Calculated properties

According to PBEsol, c-BP has a mass per unit volume of 3.005 g/cm3, an average nearest-neighbour interatomic distance of 1.957 Å, a lattice parameter a of 4.520 Å and an average distance from the B site to its 4 nearest neighbors of 1.957 Å. As measured, it has a density of 2.97 g/cm³ (cubic, theoretical density) and a = 4.538 Å (zincblende, 298 K).